Q: What does ωB97M-V/C-PCM//B3LYP-D4 with no outer waters give for the redox couple [WOF$_{2}$(OH)(H$_{2}$O)$_{2}$] + H⁺ + e⁻ ⇌ [WF$_{2}$(OH)$_{2}$(H$_{2}$O)$_{2}$] (aq) (remark: the same calculation in ωB97M-V/SMD missed its lab check)?
A: The standard reduction potential vs SHE is -0.70 V.

Q: What does r2SCAN molecular dynamics give for one impact of a neutral 25 eV Ar atom on β-Si$_{3}$N$_{4}$(0001) with 6.0 Si–H bonds and 6.0 NH groups per nm² (0° incidence (along the normal), aimed 0.1 Å from the top Si atom, passing an H 1.0 Å above the top at 0.90 Å and an Si 0.1 Å below the top at 0.10 Å, slab temperature 0 K) (remark: one trajectory, not a mean)?
A: The greatest recoil energy of any of the slab's H atoms is 0.77 eV.

Q: What does DD-RSH-CAM give for Ge on Zn's site in MgZnO2 in Pmc21 (an ordered alloy) (remark: a further charge may be stable)?
A: The highest stable charge is 2 e and the lowest stable charge is 0.00 e.

Task: estimate the HSE06 on r2SCAN geometries result for Ni on Ga's site at the perfect screw dislocation in GaAs in F-43m (Burgers vector 1/2⟨110⟩, line along ⟨110⟩, core structure: glide set, reconstructed with a double period, one defect per 16.0 Å of line) (remark: the same calculation in r2SCAN missed its lab check in Si).
Answer: binding energy to the dislocation (positive if they attract, Fermi level 0.17 eV above the valence band) 1.00 eV and binding energy to the dislocation (positive if they attract, Fermi level 1.16 eV above the valence band) 0.61 eV

Task: estimate the PBEsol ΔSCF on r2SCAN geometries result for the (Mg$_{Hf}$–Cu$_{i}$) defect complex in monoclinic hafnium dioxide (charge +1, atom: O with 1 Cu at 1.82 Å, 2 Hf at 2.16 to 2.23 Å and 1 Mg at 2.24 Å, 1.8 Å from the defect) (remark: such values missed their lab check; less sure, as charge may have moved towards the hole).
Answer: core-level O 1s binding-energy shift (relative to the same site in the perfect crystal) 0.59 eV and core-level O 1s binding-energy shift (relative to the mean over O's sites in the perfect crystal) 0.35 eV

Q: What does DFT-r2SCAN give for SnO2 (P42/mnm) with Br on 1.04% of the O sites (5.7×10²⁰ cm⁻³) (periodic array of neutral dopants, at the undoped r2SCAN lattice, site symmetry mm2, no spin-orbit coupling) (remark: the same calculation in HSE06 missed its lab check; another form is close in energy, and other methods may prefer it)?
A: The computed change in the band gap on doping (between the host-like band edges) is -0.013 eV.

Task: estimate the ωB97M-V/SMD//B3LYP-D4 result for neutral Zr–O bond hydrolysis in Zr(OH)F$_{2}$–OZr(OH)$_{3}$ (ZrO$_{2}$ cluster model) in water (3 extra explicit H2O, pure water, hydrolysis reaction) (remark: this method missed its lab check; the metal has fewer neighbors than in many solids, so may react far more easily than its film; the metal may hold too few waters; ωB97M-V's barriers on metals are below measured ones; forms with a further bridge, which can be much lower, were left out).
Answer: Gibbs energy barrier at 25 °C (largest rise from the reactants or any minimum reached first) 53.0 kJ/mol and log10 of the Eyring rate per bond in s⁻¹ (25 °C, in pure water) 3.5

Task: estimate the r2SCAN on HSE06 geometries result for Ga on Ge's site next to Si on Ge's site in rutile GeO2 in P42/mnm (charge 0, spin 1/2, about Cs symmetry, nucleus: O with 3 Ge at 1.86 to 1.92 Å, 2.6 Å from the atom with the most spin, mean of 2 alike).
Answer: quadrupole coupling eQVzz/h of ¹⁷O 7.36 MHz and net spin on the atom (in its Voronoi cell) 0.029 electrons

Task: estimate the DD-RSH-CAM result for the point defect Pt$_{Y}$ in Al$_{3}$N$_{4}$Y in #8 (ordered alloy).
Answer: distance from the Pt atom to its nearest neighbour, N (charge -3) 2.04 Å and displacement of the Pt atom from the lattice site (charge -3) 0.75 Å

Task: estimate the G0W0@ωB97X-D3(BJ)//ωB97X-D3(BJ) result for gaseous CClBr (name: bromochloromethylene).
Answer: binding energy of occupied level 1 (counted from the highest, with levels of like energy grouped) 9.9 eV, binding energy of occupied level 2 (counted from the highest, with levels of like energy grouped) 11.4 eV, binding energy of occupied level 3 (counted from the highest, with levels of like energy grouped) 11.8 eV, binding energy of occupied level 4 (counted from the highest, with levels of like energy grouped) 14.1 eV, binding energy of occupied level 5 (counted from the highest, with levels of like energy grouped) 15.3 eV and binding energy of occupied level 6 (counted from the highest, with levels of like energy grouped) 19.6 eV

Task: estimate the DD-PBE0 on HSE06 geometries result for the (C$_{O}$–La$_{Al}$) defect complex in alpha-aluminium oxide in #167 (charge +1, spin 1/2, about C1 symmetry, nucleus: O with 1 C at 1.45 Å and 2 Al at 1.86 to 1.98 Å, 1.45 Å from the atom with the most spin) (remark: this charge is never the stable one).
Answer: isotropic ¹⁷O hyperfine coupling a -8.75 MHz, axial ¹⁷O hyperfine coupling b (A∥ = a + 2b) -11.9 MHz, quadrupole coupling eQVzz/h of ¹⁷O -8.64 MHz and net spin on the atom (in its Voronoi cell) 0.062 electrons

Task: estimate the DFT-PBEsol result for Ta diffusion along the fcc Rh Σ3[1$\bar{1}$0](112) STGB (remark: the same calculation in r2SCAN missed its lab check).
Answer: migration barrier of the pair of substitutional Ta and a vacancy on Rh sites (along [1-10]) 1.28 eV, migration barrier of the pair of substitutional Ta and a vacancy on Rh sites (along [11-1]) 1.41 eV, migration barrier of the Ta interstitial or interstitialcy (along [1-10]) 0.77 eV and migration barrier of the Ta interstitial or interstitialcy (along [11-1]) 0.86 eV